Simulation summary

- Zr-doped SrTiO₃ perovskite (1 Zr replacing Ti per 8 f.u.), stress-free: r2SCAN+rVV10 (remark: not checked against measurements) energy relative to 0.875 perovskite SrTiO3 + 0.125 perovskite SrZrO3 44.7 meV per formula unit